Calculated properties

Task: estimate the a collision-limit estimate on PBE0-D3(BJ) result for the gas-phase reaction InCl2Br → InCl2 + Br (remark: not checked against measurements).
Answer: log10 of an upper bound on the high-pressure rate constant in s⁻¹ (200 °C) -16.9, log10 of an upper bound on the high-pressure rate constant in s⁻¹ (300 °C) -11.1 and log10 of an upper bound on the high-pressure rate constant in s⁻¹ (400 °C) -7.0

Task: estimate the a collision-limit estimate on r²SCAN-D4//PBE0-D3(BJ) result for the gas-phase reaction [WH5]2 → 2 WH5 (remark: not checked against measurements).
Answer: log10 of an upper bound on the high-pressure rate constant in s⁻¹ (200 °C) -21.9, log10 of an upper bound on the high-pressure rate constant in s⁻¹ (300 °C) -14.7 and log10 of an upper bound on the high-pressure rate constant in s⁻¹ (400 °C) -9.7

Task: estimate the a collision-limit estimate on PBE0-D3(BJ) result for the gas-phase reaction CdI2 → CdI + I (remark: not checked against measurements).
Answer: log10 of an upper bound on the high-pressure rate constant in s⁻¹ (200 °C) -13.4, log10 of an upper bound on the high-pressure rate constant in s⁻¹ (300 °C) -8.1 and log10 of an upper bound on the high-pressure rate constant in s⁻¹ (400 °C) -4.4

Task: estimate the a collision-limit estimate on PBE0-D3(BJ) result for the gas-phase reaction [AlMe2(SH)]2 → 2 AlMe2(SH) (remark: not checked against measurements).
Answer: log10 of an upper bound on the high-pressure rate constant in s⁻¹ (200 °C) 2.1, log10 of an upper bound on the high-pressure rate constant in s⁻¹ (300 °C) 5.2 and log10 of an upper bound on the high-pressure rate constant in s⁻¹ (400 °C) 7.3

Q: What does a collision-limit estimate on ωB97M-V//PBE0-D3(BJ) give for the gas-phase reaction ScF2 → ScF + F (remark: not checked against measurements; spin-contaminated; a ground state's spin is unsure)?
A: The log10 of an upper bound on the high-pressure rate constant in s⁻¹ (200 °C) is -52.8, the log10 of an upper bound on the high-pressure rate constant in s⁻¹ (300 °C) is -40.9 and the log10 of an upper bound on the high-pressure rate constant in s⁻¹ (400 °C) is -32.5.

Q: What does a collision-limit estimate on PBE0-D3(BJ) give for the gas-phase reaction Ba(thd)2 → Ba(thd) + thd (thd: 2,2,6,6-tetramethyl-3,5-heptanedionato) (remark: not checked against measurements)?
A: The log10 of an upper bound on the high-pressure rate constant in s⁻¹ (200 °C) is -30.7, the log10 of an upper bound on the high-pressure rate constant in s⁻¹ (300 °C) is -21.6 and the log10 of an upper bound on the high-pressure rate constant in s⁻¹ (400 °C) is -15.2.

Q: What does a collision-limit estimate on ωB97M(2)//PBE0-D3(BJ) give for the gas-phase reaction BiH2(iPr) → BiH2 + iPr (remark: not checked against measurements)?
A: The log10 of an upper bound on the high-pressure rate constant in s⁻¹ (200 °C) is -1.7, the log10 of an upper bound on the high-pressure rate constant in s⁻¹ (300 °C) is 1.9 and the log10 of an upper bound on the high-pressure rate constant in s⁻¹ (400 °C) is 4.3.

Q: What does a collision-limit estimate on r²SCAN-D4//PBE0-D3(BJ) give for the gas-phase reaction Mo(O)H4 → Mo(O)H3 + H (remark: not checked against measurements; a structure keeps a stray imaginary mode)?
A: The log10 of an upper bound on the high-pressure rate constant in s⁻¹ (200 °C) is -11.2, the log10 of an upper bound on the high-pressure rate constant in s⁻¹ (300 °C) is -6.2 and the log10 of an upper bound on the high-pressure rate constant in s⁻¹ (400 °C) is -2.7.

Q: What does a collision-limit estimate on CCSD(T)//PBE0-D3(BJ) give for the gas-phase reaction BH2(NH2) → BH(NH2) + H (remark: not checked against measurements)?
A: The log10 of an upper bound on the high-pressure rate constant in s⁻¹ (200 °C) is -31.9, the log10 of an upper bound on the high-pressure rate constant in s⁻¹ (300 °C) is -23.3 and the log10 of an upper bound on the high-pressure rate constant in s⁻¹ (400 °C) is -17.3.

Q: What does a collision-limit estimate on r²SCAN-D4//PBE0-D3(BJ) give for the gas-phase reaction InH3(CO) → InH3 + CO (remark: not checked against measurements)?
A: The log10 of an upper bound on the high-pressure rate constant in s⁻¹ (200 °C) is 12.4 and the log10 of an upper bound on the high-pressure rate constant in s⁻¹ (300 °C) is 13.0.

Q: What does a collision-limit estimate on PBE0-D3(BJ) give for the gas-phase reaction BiMe2Et → BiMe2 + Et (remark: not checked against measurements)?
A: The log10 of an upper bound on the high-pressure rate constant in s⁻¹ (200 °C) is -2.2, the log10 of an upper bound on the high-pressure rate constant in s⁻¹ (300 °C) is 1.5 and the log10 of an upper bound on the high-pressure rate constant in s⁻¹ (400 °C) is 4.1.

Task: estimate the a collision-limit estimate on PBE0-D3(BJ) result for the gas-phase reaction SbMe → Sb + Me (remark: not checked against measurements).
Answer: log10 of an upper bound on the high-pressure rate constant in s⁻¹ (200 °C) -7.2, log10 of an upper bound on the high-pressure rate constant in s⁻¹ (300 °C) -3.2 and log10 of an upper bound on the high-pressure rate constant in s⁻¹ (400 °C) -0.4

Task: estimate the a collision-limit estimate on PBE0-D3(BJ) result for the gas-phase reaction SiH3(SH) → SiH3 + SH (remark: not checked against measurements).
Answer: log10 of an upper bound on the high-pressure rate constant in s⁻¹ (200 °C) -22.4, log10 of an upper bound on the high-pressure rate constant in s⁻¹ (300 °C) -15.5 and log10 of an upper bound on the high-pressure rate constant in s⁻¹ (400 °C) -10.6

Task: estimate the a collision-limit estimate on ωB97M-V//PBE0-D3(BJ) result for the gas-phase reaction BMeF2 → BF2 + Me (remark: not checked against measurements).
Answer: log10 of an upper bound on the high-pressure rate constant in s⁻¹ (200 °C) -33.5, log10 of an upper bound on the high-pressure rate constant in s⁻¹ (300 °C) -24.5 and log10 of an upper bound on the high-pressure rate constant in s⁻¹ (400 °C) -18.1

Task: estimate the a collision-limit estimate on ωB97M(2)//PBE0-D3(BJ) result for the gas-phase reaction SnF2Cl2 → SnFCl2 + F (remark: not checked against measurements).
Answer: log10 of an upper bound on the high-pressure rate constant in s⁻¹ (200 °C) -32.5, log10 of an upper bound on the high-pressure rate constant in s⁻¹ (300 °C) -23.8 and log10 of an upper bound on the high-pressure rate constant in s⁻¹ (400 °C) -17.7

Q: What does a collision-limit estimate on ωB97M-V//PBE0-D3(BJ) give for the gas-phase reaction SnMe3(vinyl) → SnMe3 + vinyl (remark: not checked against measurements)?
A: The log10 of an upper bound on the high-pressure rate constant in s⁻¹ (200 °C) is -16.9, the log10 of an upper bound on the high-pressure rate constant in s⁻¹ (300 °C) is -10.6 and the log10 of an upper bound on the high-pressure rate constant in s⁻¹ (400 °C) is -6.3.

Task: estimate the a collision-limit estimate on PBE0-D3(BJ) result for the gas-phase reaction Ag(dmp) → Ag + dmp (dmp: 3-dimethylaminopropyl) (remark: not checked against measurements).
Answer: log10 of an upper bound on the high-pressure rate constant in s⁻¹ (200 °C) -0.9, log10 of an upper bound on the high-pressure rate constant in s⁻¹ (300 °C) 2.3 and log10 of an upper bound on the high-pressure rate constant in s⁻¹ (400 °C) 4.6

Q: What does a collision-limit estimate on PBE0-D3(BJ) give for the gas-phase reaction CHBr3 → CBr3 + H (remark: not checked against measurements)?
A: The log10 of an upper bound on the high-pressure rate constant in s⁻¹ (200 °C) is -24.2, the log10 of an upper bound on the high-pressure rate constant in s⁻¹ (300 °C) is -17.0 and the log10 of an upper bound on the high-pressure rate constant in s⁻¹ (400 °C) is -11.9.

Task: estimate the a collision-limit estimate on PBE0-D3(BJ) result for the gas-phase reaction SnMe3Cl → SnMe2Cl + Me (remark: not checked against measurements).
Answer: log10 of an upper bound on the high-pressure rate constant in s⁻¹ (200 °C) -12.3, log10 of an upper bound on the high-pressure rate constant in s⁻¹ (300 °C) -6.9 and log10 of an upper bound on the high-pressure rate constant in s⁻¹ (400 °C) -3.1

Task: estimate the a collision-limit estimate on PBE0-D3(BJ) result for the gas-phase reaction BBr3(py) → BBr3 + pyridine (py: pyridine) (remark: not checked against measurements).
Answer: log10 of an upper bound on the high-pressure rate constant in s⁻¹ (200 °C) 4.8, log10 of an upper bound on the high-pressure rate constant in s⁻¹ (300 °C) 7.3 and log10 of an upper bound on the high-pressure rate constant in s⁻¹ (400 °C) 9.0

Q: What does a collision-limit estimate on ωB97M-V//PBE0-D3(BJ) give for the gas-phase reaction IrF6 → IrF5 + F (remark: not checked against measurements)?
A: The log10 of an upper bound on the high-pressure rate constant in s⁻¹ (200 °C) is -12.4, the log10 of an upper bound on the high-pressure rate constant in s⁻¹ (300 °C) is -7.0 and the log10 of an upper bound on the high-pressure rate constant in s⁻¹ (400 °C) is -3.2.

Q: What does a collision-limit estimate on ωB97M-V//PBE0-D3(BJ) give for the gas-phase reaction ZrF4(py) → ZrF4 + pyridine (py: pyridine) (remark: not checked against measurements)?
A: The log10 of an upper bound on the high-pressure rate constant in s⁻¹ (200 °C) is 6.3, the log10 of an upper bound on the high-pressure rate constant in s⁻¹ (300 °C) is 8.3 and the log10 of an upper bound on the high-pressure rate constant in s⁻¹ (400 °C) is 9.7.

Task: estimate the a collision-limit estimate on PBE0-D3(BJ) result for the gas-phase reaction SnMe3(dmp) → SnMe3 + dmp (dmp: 3-dimethylaminopropyl) (remark: not checked against measurements).
Answer: log10 of an upper bound on the high-pressure rate constant in s⁻¹ (200 °C) -9.5, log10 of an upper bound on the high-pressure rate constant in s⁻¹ (300 °C) -4.2 and log10 of an upper bound on the high-pressure rate constant in s⁻¹ (400 °C) -0.5

Q: What does a collision-limit estimate on PBE0-D3(BJ) give for the gas-phase reaction AlCpMe2 → AlCpMe + Me (remark: not checked against measurements)?
A: The log10 of an upper bound on the high-pressure rate constant in s⁻¹ (200 °C) is -16.3, the log10 of an upper bound on the high-pressure rate constant in s⁻¹ (300 °C) is -10.3 and the log10 of an upper bound on the high-pressure rate constant in s⁻¹ (400 °C) is -6.0.

Task: estimate the a collision-limit estimate on PBE0-D3(BJ) result for the gas-phase reaction TaF2Cl3 → TaF2Cl2 + Cl (remark: not checked against measurements).
Answer: log10 of an upper bound on the high-pressure rate constant in s⁻¹ (200 °C) -24.9, log10 of an upper bound on the high-pressure rate constant in s⁻¹ (300 °C) -17.4 and log10 of an upper bound on the high-pressure rate constant in s⁻¹ (400 °C) -12.2

Task: estimate the a collision-limit estimate on r²SCAN-D4//PBE0-D3(BJ) result for the gas-phase reaction InMe → In + Me (remark: not checked against measurements; spin-orbit coupling is treated only roughly).
Answer: log10 of an upper bound on the high-pressure rate constant in s⁻¹ (200 °C) -6.3, log10 of an upper bound on the high-pressure rate constant in s⁻¹ (300 °C) -2.4 and log10 of an upper bound on the high-pressure rate constant in s⁻¹ (400 °C) 0.2

Q: What does a collision-limit estimate on r²SCAN-D4//PBE0-D3(BJ) give for the gas-phase reaction [LaBr3]2 → 2 LaBr3 (remark: not checked against measurements)?
A: The log10 of an upper bound on the high-pressure rate constant in s⁻¹ (200 °C) is -1.5, the log10 of an upper bound on the high-pressure rate constant in s⁻¹ (300 °C) is 2.1 and the log10 of an upper bound on the high-pressure rate constant in s⁻¹ (400 °C) is 4.6.

Task: estimate the a collision-limit estimate on PBE0-D3(BJ) result for the gas-phase reaction YCp2(SiH3) → YCp2 + SiH3 (remark: not checked against measurements).
Answer: log10 of an upper bound on the high-pressure rate constant in s⁻¹ (200 °C) -12.4, log10 of an upper bound on the high-pressure rate constant in s⁻¹ (300 °C) -7.2 and log10 of an upper bound on the high-pressure rate constant in s⁻¹ (400 °C) -3.5

Q: What does a collision-limit estimate on ωB97M(2)//PBE0-D3(BJ) give for the gas-phase reaction ZnH(vinyl) → ZnH + vinyl (remark: not checked against measurements)?
A: The log10 of an upper bound on the high-pressure rate constant in s⁻¹ (200 °C) is -20.3, the log10 of an upper bound on the high-pressure rate constant in s⁻¹ (300 °C) is -13.6 and the log10 of an upper bound on the high-pressure rate constant in s⁻¹ (400 °C) is -9.0.

Task: estimate the a collision-limit estimate on ωB97M(2)//PBE0-D3(BJ) result for the gas-phase reaction GeMe3I → GeMe3 + I (remark: not checked against measurements).
Answer: log10 of an upper bound on the high-pressure rate constant in s⁻¹ (200 °C) -17.6, log10 of an upper bound on the high-pressure rate constant in s⁻¹ (300 °C) -11.7 and log10 of an upper bound on the high-pressure rate constant in s⁻¹ (400 °C) -7.5

Q: What does a collision-limit estimate on ωB97M(2)//PBE0-D3(BJ) give for the gas-phase reaction ReI(CO)5 → Re(CO)5 + I (remark: not checked against measurements)?
A: The log10 of an upper bound on the high-pressure rate constant in s⁻¹ (200 °C) is -13.8, the log10 of an upper bound on the high-pressure rate constant in s⁻¹ (300 °C) is -8.4 and the log10 of an upper bound on the high-pressure rate constant in s⁻¹ (400 °C) is -4.6.

Task: estimate the a collision-limit estimate on ωB97M(2)//PBE0-D3(BJ) result for the gas-phase reaction PdMe2(cod) → PdMe2 + cod (cod: 1,5-cyclooctadiene) (remark: not checked against measurements).
Answer: log10 of an upper bound on the high-pressure rate constant in s⁻¹ (200 °C) -0.6, log10 of an upper bound on the high-pressure rate constant in s⁻¹ (300 °C) 2.9 and log10 of an upper bound on the high-pressure rate constant in s⁻¹ (400 °C) 5.3